LiMgMn<sub>3</sub>O<sub>12</sub> (space group R3), non-spin-polarized by GGA-PBE => formation enthalpy -1.48 eV per atom
Ba<sub>2</sub>Ni<sub>5</sub>Ge<sub>4</sub> (space group C2/m) by r²SCAN => formation enthalpy -0.47 eV per atom
Fe2OCl4 (space group Cmc21) by PBE+U => formation enthalpy -1.18 eV per atom
pseudobrookite-type Ga<sub>2</sub>TiO<sub>5</sub> by GGA-PBE => formation enthalpy -2.25 eV per atom
CaGeP<sub>2</sub> (space group I-42d) by r2SCAN+rVV10 => formation enthalpy -0.64 eV per atom
NiFe<sub>4</sub>Ti<sub>3</sub>O<sub>12</sub> (space group P1) by r2SCAN+U => formation enthalpy -2.33 eV per atom
RbBaMg<sub>3</sub>As<sub>3</sub> (space group P4/nmm) by r2SCAN+rVV10 => formation enthalpy -1.00 eV per atom
TaS2Cl2 (space group C2/m) by GGA-PBE => formation enthalpy -1.03 eV per atom